Computed values

* amorphous HfO$_{2}$ on single-layer WSe$_{2}$, O atom (bonded to 1 H at 0.97 Å and 3 Hf at 2.10 to 2.67 Å; bonded to the added H; 2.7 Å into the amorphous HfO2 from the interface) at interstitial H (charge +1; 1.7 Å into the amorphous HfO2 from the interface) in a stack: HSE06 on HSE06+D3(BJ) geometries (remark: one small model of the interface; includes a wider rearrangement of the stack) ground-state IAO charge of O -0.78 e
* wurtzite BeO [P63mc], C migration by the vacancy mechanism, path: the lowest for long-range travel within one plane, on O's site, paired with a vacancy of O, charge -2: HSE06 (remark: a rival form or path lies close; not checked against measurements) minimum eigenvalue of ΔP$_{ij}$ = P$_{ij}$(saddle) − ⟨P$_{ij}$(ground state)⟩, averaged over orientations, P being the elastic dipole tensor (positive for expansion) 0.6 eV, intermediate principal value of the saddle-point elastic dipole tensor relative to the orientation-averaged ground state (positive = expansive) 9.6 eV, max. principal value of the migration dipole tensor, transition state minus orientational average of the ground state (> 0 for expansion) 17.3 eV
* wurtzite CdS [P6$_{3}$mc, hexagonal], Ir$_{\mathrm{Cd}}$: r²SCAN+rVV10 nearest-neighbor Ir-S distance (charge state +1) 2.31 Å, Ir displacement from the ideal lattice site, charge state +1 0.03 Å, nearest-neighbor Ir-S distance (charge state 0) 2.37 Å, Ir displacement from the ideal lattice site, charge state 0 0.02 Å
* N-for-O substitution in the TiN(001)/a-HfO$_{2}$/TiN(001) stack, in a-HfO$_{2}$, 4.5 Å from the outermost atomic plane of the electrode at interface 1, coordinated by 3 Hf, 8.6×10¹³ cm⁻²: r²SCAN (remark: one site in one model; the defect moves or rebonds away from this site; includes a wider rearrangement of the stack; not checked against measurements) ΔE$_{f}$ at the gate-electrode Fermi level, N$_{2}$ and O$_{2}$ molecules as references 2.88 eV
* aqueous reaction in which the HO$_{2}$⁻ anion oxidizes the germanium–silicon bond of the SiGe model cluster GeH$_{2}$(SiH$_{3}$)-SiH$_{3}$, stepwise oxidation mechanism, 4 additional explicit waters, etchant concentration 1 mol/L: r²SCAN-D4/SMD//B3LYP-D4 (remark: this method missed its lab check) relative Gibbs energy of the post-reaction complex (25 °C, separated reactants as zero) -407.0 kJ/mol
* hydroxylated α-cristobalite SiO$_{2}$(101) (single silanols, 4.9 OH/nm²), loss peak (mostly the O-H stretch of hydrogen-bonded OH bonded to Hf and Si) in the infrared difference spectrum (after less before, reacting groups only, field normal to the surface, 20 cm-1 line width) of the step O-HfI3* + NH3 → O-HfI2(NH2)* + HI (earlier: HfI4 binds at O-H and loses I as HI), 1.6 nm² surface cell: r²SCAN+rVV10 (remark: such values missed their lab check in r2SCAN+rVV10; the product may have lower forms) wave number (harmonic) 3491 cm-1
* Si$_{0.5}$Ge$_{0.5}$(001)-2×1 (clean), band of the antisymmetric C-H stretch of CH3 bonded to Si (2 modes per cell) at the reacting site after the step SiH3CH3(g) → SiH2CH3* + H* (at the two atoms of one dimer (bare Si and bare Si)), 2.5 nm² surface cell: r²SCAN+rVV10 (remark: not checked against measurements; the product may have lower forms) integrated IR absorption intensity per cell, polarised along the surface normal 3.4 km/mol
* single C atom on free-standing monolayer 1H-WS$_{2}$ with two S vacancies, one per face, as close together as possible: transition-state theory on rev-vdW-DF2 on r²SCAN+rVV10 geometries (remark: not checked against measurements; bonds of the sheet break open; only between two bound sites, not for getting free; leaving the opening costs more; rough, by a factor of ten or more; no tunnelling) decadic logarithm of the rate coefficient in s⁻¹ for surmounting the through-sheet barrier from the landing site at 25 °C 3.5, decadic logarithm of the rate coefficient in s⁻¹ for surmounting the through-sheet barrier from the landing site at 400 °C 8.8
* bare Ni(111), surface Ni atom (bonded to 9 Ni, and to 2 C and Mo of the adsorbate; 0.1 Å above the adsorbate-free surface's top heavy atom) beside reacted Mo(CO)6 (split into C5MoO5 (on Ni) and CO (on Ni)), coverage 1.20 per nm²: r²SCAN ΔSCF on r²SCAN+rVV10 geometries (remark: its lab check passed, but had no case like this; other products may be lower; about the mean of a spin-split line) E$_{B}$(Ni 2p3/2) − E$_{B}$(substrate Ni 2p3/2) 0.07 eV, Ni 2p3/2 core-level shift excluding final-state screening, relative to the same line of the substrate -0.24 eV, final-state component of the Ni 2p3/2 CLS (referenced to the substrate line) 0.31 eV
* amorphous InGaZnO$_{4}$, Zn atom (bonded to 4 O; 3.75 Å from the defect) at an O vacancy (charge +2; the missing O was bonded to 1 In and 2 Zn; nearest metals Zn at 2.0 Å, In at 2.2 Å, Zn at 2.4 Å, Ga at 2.7 Å and Ga at 2.7 Å): HSE06 on r²SCAN geometries (remark: such values missed their lab check; a learned potential made the glass; the sign means little, as η is near 1) electric quadrupole interaction constant C_Q(⁶⁷Zn) 16.4 MHz
* monoclinic HfO$_{2}$ [P2$_{1}$/c, monoclinic], (Ti$_{\mathrm{Hf}}$–F$_{\mathrm{O}}$) defect complex, 3-fold Hf-coordinated O site, mean distance 2.08 Å, total magnetic moment 0 μB for q = +1 and 1 μB for q = 0, metastable configuration for q = 0: r²SCAN (remark: from an extrapolated curve; such barriers missed their lab check, and real ones can be far lower) classical electron capture barrier at charge +1 from the configuration coordinate diagram 0.13 eV
* two C-for-S substitutions on adjacent sites of one S plane in free-standing 2H-phase monolayer WS$_{2}$: r²SCAN+rVV10 (remark: not checked against measurements) binding energy E$_{b}$ (neutral pair from neutral constituents, energy released on pairing) 0.04 eV
* hydroxylated α-Al2O3(0001), with 15.3 bridging OH per nm², C atom (in C3H7AlO; bonded to H, O and 2 C) of the adsorbed product of the step O-H* + O-AlMe(OiPr)* → (O)2Al(OiPr)* + CH4 (earlier: AlMe2(OiPr) monomer binds at O-H and loses Me as CH4), coverage 0.73 per nm²: HSE06 ΔSCF on r²SCAN+rVV10 geometries (remark: not checked against measurements; the product may have lower forms) C 1s binding energy shift relative to C bonded to H, O and 2 C in gas-phase AlMe2(OiPr) -1.68 eV
* AlN, Tc$_{\mathrm{Al}}$, charge +2, spin 1, about C3v symmetry, nucleus: Al with 4 N at 1.86 to 1.97 Å, 3.07 Å from the atom with the most spin, mean of 3 alike: DD-PBE0 on HSE06 geometries (remark: the isotropic part lacks core polarization) ²⁷Al isotropic hyperfine coupling constant 12.0 MHz, axial part b of the aluminum-27 hyperfine interaction (A∥ = A$_{iso}$ + 2b) 1.49 MHz
* β-Si$_{3}$N$_{4}$, (C$_{\mathrm{Si}}$–C$_{\mathrm{Si}}$) defect complex, N↑ − N↓ equivalent to 0 μB at q = 0 and 1 μB at q = -1, higher-lying local minimum at q = -1: r²SCAN (remark: one charge is never the lowest (negative U); the pair isn't bound at some charges; such values missed their lab check) Franck–Condon shift d$_{FC}$ in charge state 0, from the geometry of charge state -1 1.11 eV, S (q = 0, from the q = -1 geometry) 12, effective mode energy in charge state 0, one-dimensional 0/-1 configuration coordinate 86 meV, Franck–Condon shift d$_{FC}$ in charge state -1, from the geometry of charge state 0 0.75 eV, S (q = -1, from the q = 0 geometry) 9.1, effective mode energy in charge state -1, one-dimensional 0/-1 configuration coordinate 73 meV
* β-ZrF4(100) with one added ZrF4 unit, reaction Zr* + 4 F* + 4 CF3COOH(g) → Zr(CF3COO)4(g) + 4 HF(g) at the added Zr atom (originally bonded to 6 F), 1.54 nm² cell: HSE06-D3(BJ)//r²SCAN+rVV10 (remark: r2SCAN+rVV10 missed its lab check on which materials etch) overall reaction energy, normalized per atom removed 2.52 eV